PBEsol run on monoclinic HfAl5N6 [C2/m, no. 12] finished: atomic volume = 8.9 Å³ per atom